With SevenNet-l3i5 (machine-learned potential), we obtain for TaMo2C3 (P-6m2) a cell volume per atom of 10.8 Å^3/atom. Calculations on a nanosheet of GeZrBi2Br2 with MS2 (remark: doubtful: it includes the strain energy of another functional's geometry) yield a formation enthalpy of -0.34 eV per atom. With DFT (PBE), we obtain for intermetallic ScHfCo2 (P4/mmm) (P4/mmm-ordered, unlike-pair fraction 33%) a cell volume per atom of 15.7 Å^3/atom. With rSCAN, we obtain for Ga2InPAs2 (Imm2) (-1% isotropic strain within the (001) plane) an effective mass of electrons of 0.06 m_e. Calculations on HfZrGeN (R3m) (uniaxial strain ε = -3% along [0001]) with DFT-LDA yield a calculated E_gap of 0.00 eV. Calculations on intermetallic IrCo3 (P-6m2) (-2% isotropic strain within the (0001) plane) with DFT (PBEsol) yield a cell volume per atom of 11.3 Å^3/atom. In the lab, Mo (Im-3m) at ambient pressure shows a = 3.146 Å (powder, 309 K, X-ray diffraction) and a density of 10.22 g/cm³ (at STP). Calculations on Mo (Im-3m) (at 9 GPa) with DFT (PBEsol) yield a lattice parameter a of 3.100 angstrom, a ρ of 10.69 g/cm^3, a mean nearest-neighbour distance of 2.685 angstrom, a shortest bond length from Mo to its first coordination sphere of 2.685 angstrom, a longest Mo–X distance (X = first-shell neighbor) of 2.685 angstrom and a (V − V0)/V0 of -2.958 %. Calculations on VNb4C2N3 (Cm) (-2% isotropic strain within the (001) plane) with PET-OMat-S (machine-learned potential) yield a cell volume per atom of 10.6 Å^3/atom.